According to mBEEF, the (010) surface of In3GaP3Sb (Amm2) (20.9 Å film) (remark: doubtful: it includes the strain energy of another functional's geometry) has a surface energy of 0.72 J/m².

At the HSE06+D3(BJ) level, gallium at the tantalum position in tantalum disulphide (R-3m) (sublattice concentration 1/8) shows a density of states within about 0.4 eV of the Fermi level of 0.325 states/eV per atom.

According to HSE06, ordered Sr3In0.5Al0.5(100) (I4/mmm) (14.3 Å thick film) has a work function of 2.76 eV.

According to HSE03, Cd4ZnS3Se2(010) (Cm) (6.2 Å thick film) has a computed band gap of 2.46 eV.

According to rVV10, silicon at the phosphorus position in calcium gold phosphide CaAuP (P6_3/mmc) (sublattice concentration 1/8) has a computed gap between filled and empty levels of 0.000 eV.

At the mBEEF level, sulfur at the arsenic position (site 1 of 4) in Ga2AlBAs4 (Cm) (sublattice concentration 1/36) (remark: doubtful: it includes the strain energy of another functional's geometry) shows a substitution energy of 0.19 eV.

At the PBEsol+D3(BJ) level, a sheet of Ga2TeS (C2/m) (2 layers) shows a computed smallest direct gap of 1.071 eV.

At the SG4 level, hafnium at the niobium position in niobium(II) sulfide (P-3m1) (sublattice concentration 1/18) shows a substitution energy of -0.91 eV.

According to r2SCAN, ordered Mg0.8Zn0.2Se(100) (I-4m2) (6.2 Å thick film) has a surface energy of 0.54 J/m².

At the r2SCAN level, antimony at the germanium position in dicalcium germanate (Fddd) (sublattice concentration 1/6) shows a lattice constant a of 6.373 Å, a lattice constant b of 10.23 Å, a lattice constant c of 12.23 Å, a mean distance from the doped site to its 4 nearest neighbours of 1.975 Å and a change in volume per atom of 2.160 %.

According to HSE06, ZrAg5 (P4/mmm) has a density of states within about 0.4 eV of the Fermi level of 0.441 states/eV per atom.

According to HSE06, a (010) slab of Mg3In2Ga intermetallic (Cmmm) (6.8 Å thick film) (remark: doubtful) has a work function of 3.92 eV.

According to r2SCAN, NbPt6In intermetallic (P4/mmm) has a lattice constant a of 3.997 Å and a lattice constant c of 7.976 Å.

According to PBEsol+DMFT, Si substituting for Mo in cubic perovskite BaMoO3 (Pm-3m) (1 in 8) has a largest lasting moment of a d shell in the paramagnet of 1.385 μB and a largest instantaneous moment of a d shell of 2.108 μB.

At the HSE06 level, MnCo5Zn2 intermetallic (I4/mmm) shows a density of states within about 0.2 eV of the Fermi level of 0.281 states/eV per atom, a spin polarisation near the Fermi level of -19.90 % and a largest spin moment on one atom of 3.585 μB.

According to r2SCAN, Ba4TeI4(010) (C2/m) (4.9 Å thick film) has a work function of 2.06 eV.

According to PBEsol, Zr4CuGa (P4/mcc) has a bulk modulus of 115 GPa.

At the r2SCAN level, a (10-10) slab of Sc4Ag2InAl intermetallic (R-3m) (7.0 Å thick film) shows a mean distance to the nearest neighbour of 2.842 Å, a distance between the film's outermost nuclei of 5.674 Å and a shortest distance between two atoms of 2.701 Å.

According to PET-OMat-S (machine-learned potential), the yttrium lutetium copper carbide Y3LuCu4C4 (I-42m) has a transverse speed of sound in a polycrystal of 2.959 km/s and an elastic Debye temperature of 392.6 K.

According to HSE06, a neutral fluorine vacancy (site 1 of 3) in magnesium gold fluoride MgAuF5 (P-1) (28 atoms/cell) has a computed gap between filled and empty levels of 1.665 eV, a net spin moment of the cell of 1 μB and a largest spin moment on one atom of 0.634 μB.

At the LDA level, a neutral fluorine vacancy in a sheet of Sc2CF2 (35-atom cell, μi = μi(pure element)) (remark: doubtful: it includes the strain energy of another functional's geometry) shows a formation energy of 6.52 eV.

According to HISS, a (10-10) film of Zr6AlAs2 (about 13 Å thick (on the ordered crystal's own axes), with Sc for the outermost Zr) has a work function of 3.04 eV.

At the optB88-vdW level, a (110) slab of molybdenum gallium oxide MoGaO4 (I4_1md) (4.6 Å thick film) shows a net magnetic moment of 0.11 μB per atom.

According to LDA, a (110) slab of IrRhZnSn intermetallic (F-43m) (6.6 Å thick film) (remark: doubtful: it includes the strain energy of another functional's geometry) has a surface energy of 1.68 J/m².

At the r²SCAN+rVV10 level, Ag2AlBO4(100) (I-4) (9.6 Å thick film) shows an ionization potential of 5.60 eV.

According to PET-MAD-S 1.6 (machine-learned potential), Ag2IrCu21 intermetallic (P2/m) has a volume of 12.1 Å³ per atom.

At the r2SCAN level, a (110) slab of zirconium titanium vanadium carbide ZrTi3V2C6 (C2/m) (8.7 Å thick film) shows a surface energy of 2.52 J/m².

At the LDA level, ordered GaP0.875As0.125 (Fmm2) shows a computed widest gap near the Fermi level of 1.396 eV and a computed gap between filled and empty levels of 1.396 eV.

According to HSE06, aluminum at the zinc position (site 4 of 4) in Ir3Zn7 intermetallic (P-1) (sublattice concentration 1/21) has a substitution energy of -0.58 eV.

At the PBEsol level, a (100) slab of La3Al2Sn2 intermetallic (Immm) (6.6 Å thick film) shows a work function of 3.48 eV.

At the rSCAN level, TiCuAl4 intermetallic (I4/mmm) shows a density of states within about 0.4 eV of the Fermi level of 0.738 states/eV per atom.

According to r²SCAN+D3(BJ), a neutral titanium vacancy (next to 3 S and 3 Se) in TiSnS3Se (P3m1) (36 atoms/cell) has a mean outward shift of the defect site's first shell of neighbours of -0.173 Å and a largest shift of a host atom of 0.987 Å.